Formula & Symmetry & System & Method & Result \\
\hline
monoclinic CdMg4Se6Zn & #10 & neutral V_Se (site 2 of 4), 48 atoms/cell & DFT-PBEsol & calculated largest eigenvalue gap in the neighborhood of the Fermi level 0.507 eV; calculated HOMO-LUMO energy gap ΔE_HL 0.507 eV \\
MoNiAs & P-62m & (10-10) surface, 15.5 Å film & DFT-r2SCAN & surface energy γ 1.80 J/m² \\